{"compound": "GaAs", "system": "La at the Ga position, neutral, La relaxed off-center", "method": "DFT-PBEsol", "remark": "from a small supercell, whose images affect the defect strongly", "distance from La to As (the 3 nearest As among the neighbors of La and of its starting site) [Å]": 2.77, "stretching force constant between La and As (the 3 nearest As among the neighbors of La and of its starting site) [eV/Å²]": 7.3, "distance from La to Ga (the 3 nearest Ga among the neighbors of La and of its starting site) [Å]": 3.25, "stretching force constant between La and Ga (the 3 nearest Ga among the neighbors of La and of its starting site) [eV/Å²]": 2.0, "distance from La to As (the 4th nearest As among the neighbors of La and of its starting site) [Å]": 3.25, "stretching force constant between La and As (the 4th nearest As among the neighbors of La and of its starting site) [eV/Å²]": 1.2}